Computed values

Calculations on the reaction CCTBA → Co2(CO)5(C6H10)* + CO* (CCTBA = dicobalt hexacarbonyl tert-butylacetylene) at a full inhibitor layer of aniline (bound by aniline → C6H6N* + ½ H2; 5.4 per nm²), less one molecule per cell, on clean Cu(111) (1.48 nm² surface unit cell, gas-phase pressure of 10 Pa) with transition-state theory on rev-vdW-DF2//r2SCAN+rVV10 (remark: not checked against measurements; a higher saddle may lie on the way; a product has no bond to the surface, and might desorb; a surface atom is drawn up, over an unknown barrier; an unconfirmed saddle; the product can fall back, so it assumes a further step that takes 1 s; with estimated vibrations) yield a log₁₀ of the net reaction rate per surface site (s⁻¹) at 150 °C, side reactions ignored of -27.5, a log₁₀ of the net reaction rate per surface site (s⁻¹) at 250 °C, side reactions ignored of -24.7 and a log₁₀ of the net reaction rate per surface site (s⁻¹) at 350 °C, side reactions ignored of -22.9.

Calculations on bis(ethylcyclopentadienyl)ruthenium adsorbed on a full inhibitor layer of CF3C2H4SH (bound by CF3C2H4SH → C3H4SF3* + ½ H2; 5.6 per nm²) on bare (100) face of TiN (1.78 nm² surface unit cell, gas-phase pressure of 10 Pa) with transition-state theory on rev-vdW-DF2//r2SCAN+rVV10 (remark: not checked against measurements; with estimated vibrations) yield a log₁₀ of the equilibrium fractional surface coverage of the undissociated molecule at 250 °C, reactions excluded of -9.1.

Calculations on the reaction MoCl5 → MoCl4* + Cl* at a full inhibitor layer of octylphosphonic acid (bound by OctPO3H2 → PC8H18O3* + ½ H2; 5.4 per nm²) on clean W(110) (1.48 nm² surface unit cell, gas-phase pressure of 10 Pa) with transition-state theory on rev-vdW-DF2//r2SCAN+rVV10 (remark: not checked against measurements; an inhibitor lifts off the surface, over an unknown barrier; each molecule is taken to wait as the bound ion; from a constrained structure, not a true saddle; includes a rearrangement of the surface; the adsorbed precursor is ionized, so this holds only at about one per cell; the inhibitors move aside, over an unknown barrier; the top may be a constrained point on the way into the layer; with estimated vibrations) yield a log₁₀ of the net reaction rate per surface site (s⁻¹) at 250 °C, side reactions ignored of -8.1, a log₁₀ of the net reaction rate per surface site (s⁻¹) at 400 °C, side reactions ignored of -6.5 and a log₁₀ of the net reaction rate per surface site (s⁻¹) at 550 °C, side reactions ignored of -5.7.

Calculations on MoCl5 adsorbed on hydroxylated rutile SnO2(110), with 4.7 terminal OH and 4.7 bridging OH per nm² (1.29 nm² of surface per supercell) with r2SCAN+rVV10 (remark: includes a surface proton's move; sensitive to the slab's thickness) yield an adsorption-induced change in cell dipole moment, positive with the positive end outward of -0.99 e Å, a ΔZPE for adsorption of 0.00 eV and an adsorption entropy ΔS_ads at 250 °C and 1 bar, harmonic approximation of -192 J/(mol K).

Calculations on triisobutylaluminium adsorbed on amorphous Si3N4 with 4.3 NH2 and 4.3 NH per nm² (2.33 nm² cell) with r2SCAN+rVV10 (remark: not checked against measurements; one patch of a glass that a learned potential made; the slab has a lower form) yield a non-dissociative adsorption energy (negative if bound) of -1.98 eV.

Calculations on the reaction Mo(CO)5* + H2 → Mo(CO)4(H2)* + CO on amorphous HfO2 with 6.7 OH groups per square nanometer and the Mo(CO)5 adsorbate left when Mo(CO)6 reacts and CO leaves (1.19 nm² surface unit cell, gas-phase pressure of 10 Pa) with transition-state theory on HSE06-D3(BJ)//r2SCAN+rVV10 (remark: not checked against measurements; one patch of a glass that a learned potential made; the ligand could probably leave far faster unaided) yield a log₁₀ of the net reaction rate per surface site (s⁻¹) at 150 °C, side reactions ignored of -6.2, a log₁₀ of the net reaction rate per surface site (s⁻¹) at 250 °C, side reactions ignored of -3.8, a log₁₀ of the net reaction rate per surface site (s⁻¹) at 350 °C, side reactions ignored of -2.2 and a log₁₀ of the net reaction rate per surface site (s⁻¹) at 450 °C, side reactions ignored of -1.0.

Calculations on the reaction Ru(EtCp)(dmpd) → C14H19Ru* + H* (by C-H scission; Ru(EtCp)(dmpd) = (2,4-dimethylpentadienyl)(ethylcyclopentadienyl)ruthenium) on clean Co(0001) (0.84 nm² surface unit cell, gas-phase pressure of 10 Pa) with transition-state theory on rev-vdW-DF2//r2SCAN+rVV10 (remark: this method missed its lab check on sticking probabilities; a lower, reacted state exists; crowded by its periodic images; the saddle may be that of another motion) yield an activation energy of the reaction from the adsorbed state, from the local Arrhenius slope at 250 °C of 0.54 eV, a base-10 logarithm of the unimolecular rate constant from the adsorbed state in s⁻¹ at 250 °C of 7.6, a base-10 logarithm of the reverse rate coefficient in s⁻¹ at 250 °C of -0.4 and a log10 of the reactive sticking coefficient at 250 °C of -0.9.

Calculations on the reaction MoCl5 → MoCl4* + Cl* at a full inhibitor layer of benzoic acid (bound by PhCOOH + OH* → C7H5O2* + H2O; 4.5 per nm²), less one molecule per cell, on amorphous Al2O3 surface bearing 7.2 OH groups per nm² (1.11 nm² of surface per supercell) with rev-vdW-DF2//r2SCAN+rVV10 (remark: not checked against measurements; from a constrained structure, not a true saddle; one patch of a glass that a learned potential made; the slab has a lower form) yield a transition-state level, with the zero of energy at the separated reactants of 0.60 eV, an Ea from the adsorbed state of 1.30 eV and a transition-state energy difference between the inhibited and uninhibited surfaces (inhibited − uninhibited, each at its best site) of 2.01 eV.

Calculations on the reaction O-H* + Cu(dmap)2 → O-Cu(dmap)* + Hdmap (Cu(dmap)2 = bis(1-dimethylamino-2-propoxo)copper) on methylated amorphous SiO2 (a model of SiOCH), with 2.8 Si-CH3 and 1.4 OH per nm² (1.45 nm² cell) with ωB97M-V//r2SCAN+rVV10 (remark: r2SCAN+rVV10 missed its lab check on barriers; one patch of a glass that a learned potential made; the slab may have a lower form) yield an Ea from the adsorbed state of 0.29 eV and a transition-state level, with the zero of energy at the separated reactants of -1.14 eV.

Calculations on tetrakis(dimethylamido)hafnium adsorbed on a full inhibitor layer of CF3C2H4SH (bound by CF3C2H4SH → C3H4SF3* + ½ H2; 5.7 per nm²) on clean Ru(0001) (1.57 nm² of surface per supercell) with rev-vdW-DF2//r2SCAN+rVV10 (remark: not checked against measurements) yield a non-dissociative adsorption energy (negative if bound) of -0.45 eV.

Calculations on HfCl4 adsorbed on a full inhibitor layer of ethanol (bound by EtOH + OH* → C2H5O* + H2O; 3.4 per nm²), less one molecule per cell, on amorphous MoO3 with 4.1 OH per nm² (a model of molybdenum's native oxide) (1.46 nm² cell, gas at 10 Pa) with transition-state theory on optB88-vdW//r2SCAN+rVV10 (remark: not checked against measurements; one patch of a glass that a learned potential made; with estimated vibrations) yield a log₁₀ of the equilibrium fractional surface coverage of the undissociated molecule at 250 °C, reactions excluded of 0.0.

With transition-state theory on r2SCAN+rVV10, we obtain for the reaction N-H* + MoO2Cl2 → N-MoO2Cl* + HCl at a full inhibitor layer of butanethiol (bound by BuSH + NH2* → C4H9S* + NH3; 3.4 per nm²), less one molecule per cell, on dimerized Si(100)-(2×1) slab bearing one NH2 per dimer along one side of the row and one H per dimer along the other (1.18 nm² surface unit cell, gas-phase pressure of 10 Pa) (remark: not checked against measurements; an unconfirmed saddle; with estimated vibrations) a log₁₀ of the net reaction rate per surface site (s⁻¹) at 250 °C, side reactions ignored of -2.4, a log₁₀ of the net reaction rate per surface site (s⁻¹) at 400 °C, side reactions ignored of -2.1 and a log₁₀ of the net reaction rate per surface site (s⁻¹) at 550 °C, side reactions ignored of -1.8.